Computed values

BuNH2 adsorbed on amorphous SiO2 with 2.1 OSiMe3 and 2.1 OH per nm², coverage 0.69 per nm², intact by RPBE-D3//r2SCAN+rVV10 (remark: not checked against measurements; distant slab atoms move, so it may depend on the cell's size; one small patch, and a learned potential made the glass; the surface is metastable, as it has a lower form) → adsorption energy, defined as E(adsorbate/surface) − E(surface) − E(free adsorbate) -0.95 eV
low-density a-InGaZnO$_4$ (ρ = 4.75 g/cm³), In atom (bonded to 4 O; to 5 O without the defect; 2.57 Å from the defect) at an O vacancy (charge 0; the missing O was bonded to 2 In, 1 Ga and 1 Zn; nearest metals Zn at 1.8 Å, Ga at 1.9 Å, In at 2.6 Å, In at 2.6 Å and Ga at 3.3 Å) by LAK on r2SCAN geometries (remark: such values missed their lab check, which had only other elements; a learned potential made the glass) → ¹¹⁵In quadrupolar coupling constant C_Q 378 MHz